Computed values

At the B3LYP level, Ti2Pd2GeSi (R3m) (remark: without LO-TO splitting) shows a highest zone-center phonon of 309 cm⁻¹.

According to rigid-ion Morse (force field), tetragonal ordered Sn0.75Ge0.25O2 (P-4m2) (under 2.5 GPa) has a lowest optical phonon at the zone centre (negative if imaginary) of 62.69 cm⁻¹.

According to DD-r2SCANH, tetragonal H6 Mg2 Sr1 (P4/mmm) (under 8 GPa) has a calculated smallest direct gap of 4.922 eV.

At the HSE06 level, trigonal I1 Mg1 O6 Tl1 (P312) shows a lowest optical phonon at the zone centre (negative if imaginary) of 106.0 cm⁻¹.

At the PBEsol level, rhombohedral Bi1 Rb1 S1 Te1 (R3m) shows a lowest optical phonon at the zone centre (negative if imaginary) of 54.61 cm⁻¹.

According to PBEsol, hexagonal Gd1 Ir1 (P63/mmc) has a formation energy of -0.65 eV per atom.

At the PBEsol level, tetragonal In3 Ti1 (I4/mmm) shows a resistivity times mean free path, ρλ (mean over directions) of 17.40 10⁻¹⁶ Ω m², a resistivity times mean free path, ρλ (in the basal plane) of 16.91 10⁻¹⁶ Ω m², a resistivity times mean free path, ρλ (along c) of 18.48 10⁻¹⁶ Ω m², a Poisson's ratio (Hill average) of 0.263, a longitudinal speed of sound in a polycrystal of 4.314 km/s and a transverse speed of sound in a polycrystal of 2.446 km/s.

According to PET-MAD-S 1.6 (machine-learned potential), Cu2CdI4 (I-42m) has a volume of 32.9 Å³ per atom.

At the PBEsol level, monoclinic Ag3 F7 Zr1 (Cm) (remark: without LO-TO splitting) shows a highest zone-center phonon of 539 cm⁻¹.

At the SG4 level, hexagonal Au1 Cu1 Ta1 (P-6m2) shows a resistivity times mean free path, ρλ (in the basal plane) of 28.64 10⁻¹⁶ Ω m² and a resistivity times mean free path, ρλ (along c) of 7.327 10⁻¹⁶ Ω m².

According to HISS, Li2BaSiS4 (I-42m) has a calculated smallest direct gap of 4.128 eV.

At the HSE06 level, orthorhombic Al1 Ga2 La3 Y3 Zn3 (Imm2) shows a density of states within about 0.4 eV of the Fermi level of 0.565 states/eV per atom and an energy of mixing from LaYZnAl and LaYZnGa in the F-43m structure of -0.469 meV/atom.